Simulation summary

According to r2SCAN's bands with HSE06's correction to the gap (without spin-orbit coupling), ilmenite LiNbO$_3$ (temperature: 300, carriers: holes, doping: 19) has a computed band gap of the band structure used of 5.42 eV.